First-principles data

CHf2N (P4/mmm, no. 123)
functional: GGA-PBEsol
remark: doubtful: it includes the strain energy of another functional's geometry
mixing enthalpy with respect to Fm-3m HfN and Fm-3m HfC: -62.97 meV atom⁻¹

Hf4CN3 (Pm-3m)
functional: r2SCAN+rVV10
remark: doubtful: it includes the strain energy of another functional's geometry
mixing enthalpy with respect to Fm-3m HfN and Fm-3m HfC: -51.92 meV atom⁻¹